Computed values

r²SCAN gives a neutral Zn vacancy in BaPd3Zn2 (space group P6/mmm) (Zn-rich) a defect formation enthalpy ΔH_f of 1.44 eV. r²SCAN predicts that a neutral O vacancy in Cu6SnO8 (space group Fm-3m) (O-rich) has a defect formation enthalpy ΔH_f of 2.57 eV. r²SCAN gives a neutral missing Ca atom in Ca9Sn3O2 (space group P-3m1) (Ca-rich) a defect formation enthalpy ΔH_f of 1.22 eV. r²SCAN gives a neutral missing Co atom in FeCo5 (space group P-3m1) (Co-rich) a defect formation enthalpy ΔH_f of 1.72 eV. r2SCAN+rVV10 predicts that a neutral missing Bi atom in beta-KBiS2 (Bi-rich) has a defect formation enthalpy ΔH_f of 4.01 eV. r²SCAN gives a neutral missing O atom in Bi4O7 (space group P-1) (O-rich) a defect formation enthalpy ΔH_f of 0.91 eV. r²SCAN predicts that a neutral Pd vacancy in LaPd4In2 (space group I4/mmm) (Pd-rich) has a defect formation enthalpy ΔH_f of 1.13 eV. r²SCAN predicts that a neutral C vacancy in Sm2Mo2C3 (space group P21/c) (C-rich) has a defect formation enthalpy ΔH_f of 1.97 eV. r²SCAN gives a neutral missing O atom in SrZrTeO6 (space group P312) (O-rich) a defect formation enthalpy ΔH_f of 3.33 eV. r²SCAN gives a neutral missing O atom in ordered Cd0.75Zn0.25O (space group Pmn21) (O-rich) a defect formation enthalpy ΔH_f of 2.74 eV. r²SCAN gives a neutral missing Ag atom in AgSbS (space group Pnma) (Ag-rich) a defect formation enthalpy ΔH_f of 0.34 eV. r²SCAN predicts that a neutral missing Pd atom in L12 PdCu3 (Pd-rich) has a defect formation enthalpy ΔH_f of 1.84 eV. r²SCAN predicts that a neutral missing O atom in Ba2ZnMoO6 (space group Fm-3m) (O-rich) has a defect formation enthalpy ΔH_f of 4.72 eV. r²SCAN gives a neutral O vacancy in Sr2CaWO6 (space group P21/c) (O-rich) a defect formation enthalpy ΔH_f of 6.44 eV. r²SCAN predicts that a neutral O vacancy in Sr2Cu3O5 (space group Cmmm) (O-rich) has a defect formation enthalpy ΔH_f of 2.59 eV. r²SCAN gives a neutral Pd vacancy in D024 ZrPd3 (space group P63/mmc) (Pd-rich) a defect formation enthalpy ΔH_f of 2.17 eV.